[r2SCAN + transition-state theory with r2SCAN vibrations] Zr2Si in I4/mcm, 0.2 at.% excess Si (remark: this method missed its lab check on diffusion in compounds; a lower path may exist): local Arrhenius slope −k_B ∂ln D/∂(1/T) at 300 °C for net-transport, non-tracer D of Zr along c = 3.95 eV, lg D of Zr parallel to c at 100 °C, mass-transport diffusivity rather than tracer diffusivity, D in cm² s⁻¹ = -57.4, lg D of Zr parallel to c at 300 °C, mass-transport diffusivity rather than tracer diffusivity, D in cm² s⁻¹ = -38.7, lg D of Zr parallel to c at 400 °C, mass-transport diffusivity rather than tracer diffusivity, D in cm² s⁻¹ = -33.6, D_0,c(Zr), net-transport diffusivity, not tracer = 0.0001 cm²/s, V_a of D_Zr parallel to the c-axis (net-transport diffusivity, not tracer) = 0.98 atomic volumes